Formula & Space group & Case & Theory & Remark & Result \\
\hline
Ag2 Ni3 Y1 & P6/mmm & - & SevenNet-l3i5 (machine-learned potential) & - & K_0 125 GPa \\
Sn2Ge3S2Te3 & Cm & -1% uniaxial strain along [100] & hybrid DFT (HSE06) & without LO-TO splitting & maximum zone-center phonon frequency (no LO-TO splitting) 253 1/cm \\
In3Ga5Se5S3 & P3m1 & +1.5% biaxial strain in the (0001) plane & HSE06+D3(BJ) & - & softest optical mode frequency at q = 0 (negative if unstable) 16.03 1/cm \\
O5 Pd3 Sr2 & Cmmm & - & DFT-PBEsol & - & E_form -1.36 eV atom⁻¹ \\
Fe1 Ge3 Rh4 & P4/mmm & at the lattice parameters of FeCo4Ge3 & DFT-PBEsol & - & mean nearest-neighbor separation 2.454 Å; avg. NN distance at the Rh site (14 neighbors) 2.641 Å \\
PdNiAuIn & Pmmm & - & hybrid DFT (HSE06) & without LO-TO splitting & maximum zone-center phonon frequency (no LO-TO splitting) 196 1/cm \\
MnGaGe & P4/nmm & +0.75% shear strain between [110] and [001] & DFT (r2SCAN) & - & mean nearest-neighbor separation 2.524 Å; shortest Mn–neighbor distance in the first coordination shell 2.600 Å; longest Mn–neighbour distance in the first coordination sphere 2.838 Å \\
Br1 C1 La1 N2 & P21/m & - & AM05 & - & computed E_g 3.23 eV \\